Simulation summary

* Ag₁₆CuHg₇Si₈O₃₂ [P2]: r²SCAN (remark: the magnetic order is undecided) net magnetization 0.0 μB per atom
* Mg₇ZnAl₈O₈N₈ [P1]: HSE06 net magnetization 0.0 μB per atom
* Ti₁₀Sn₃Sb₃ [P6̄2m]: r²SCAN net magnetization 0.1 μB per atom
* Zr3TlS [Cmcm]: r2SCAN+rVV10 net magnetization 0.0 μB per atom